First-principles data

## V3TiO8 in No. 71
DFT (r2SCAN) results
formation energy from the elements: -2.82 eV/atom

## AuCa2O2Br in No. 166
hybrid DFT (HSE06) results
calculated bandgap energy: 4.07 eV

## SrRh2B2 in Fddd, (010) surface, 4.7 Å film
r2SCAN+D3(BJ)-ATM results
WF: 3.76 eV

## SnCu2P2 in No. 164
r2SCAN+D3(BJ) results
density of states N(E) averaged over approximately E_F ± 0.2 eV: 0.399 states/eV per atom

## SnIrRuMg (110) in No. 216, 8.9 Å film
hybrid DFT (HSE06) results
calculated bandgap energy: 0.00 eV

## Ag2Pd5La (100) in No. 139, 10.4 Å film
MACE-MPA-0 (machine-learned potential) results
γ_surf: 1.11 J/m^2

## CaBa3O4 in No. 221
DFT (r2SCAN) results
remark: doubtful: the cell and its end members may not have kept one structure
E_mix (ref. BaO and CaO, both Fm-3m): 133.8 meV atom⁻¹

## ZrCu2Te3 in No. 12
DFT-PBEsol results
formation energy from the elements: -0.50 eV/atom